First-principles data

Task: estimate the r2SCAN meta-GGA result for VRuNi (P-6m2).
Answer: volume 12.4 Å3/atom

Task: estimate the PET-OMAD-S (machine-learned potential) result for ordered Sn0.5Ge0.5S2 (I-4, no. 82) (+4.5% biaxial (100) strain at constant perpendicular cell length).
Answer: strain energy 13.74 meV per atom and mean in-plane stress σ∥ (positive = tensile) 1.741 GPa

Task: estimate the HSE06 hybrid DFT result for LuSc3S4F4 (I4mm, no. 107) (+1.5% (110) biaxial strain).
Answer: volume 14.4 Å3/atom

Q: What does B3LYP give for Ba2OsBiO6 (R-3, no. 148) (+0.75% axial strain in the [1-100] direction) (remark: not the ground state)?
A: The maximum local spin moment is 1.686 μB, the strain energy is 0.106 meV per atom and the uniaxial stress (+ tensile, − compressive) is 0.697 GPa.

Q: What does HSE06 hybrid DFT give for Ga4AlP2Bi2Sb (Cm, no. 8)?
A: The E_form is -0.23 eV atom⁻¹.

Q: What does rSCAN give for CaLiAl (P-62m, no. 189) (remark: doubtful: it includes the strain energy of another functional's geometry)?
A: The E_form is -0.08 eV atom⁻¹.

Task: estimate the r2SCAN meta-GGA result for HfMo3 (P4/mmm, no. 123).
Answer: e-ph resistivity at 300 K (I ∥ ab) 6.900 μΩ-cm, c-axis electron-phonon resistivity at 300 K 7.019 μΩ-cm, total EPC strength λ 0.367 and electronic mean free path ℓ at 300 K 10.96 nm

Q: What does HSE06 hybrid DFT give for TiTa2W3 (P4/mmm, no. 123)?
A: The bulk modulus B is 241 GPa.

Task: estimate the r2SCAN meta-GGA result for HfW3C2As2 (P3m1, no. 156).
Answer: volume 14.0 Å3/atom

Task: estimate the r2SCAN+D3(BJ) result for CsNbI6 (R-3m, no. 166).
Answer: directional harmonic mean hole mass ⟨1/mh*⟩⁻¹ 1.418 m₀

Task: estimate the r2SCAN meta-GGA result for GaSc4InN6 (P3m1).
Answer: theoretical band-gap energy 0.86 eV

Q: What does PET-OMat-S+D3(BJ) (machine-learned potential) give for Te4As3PI4 (P3m1, no. 156)?
A: The lowest zone-centre optic mode frequency (negative when imaginary) is 50.99 cm-1.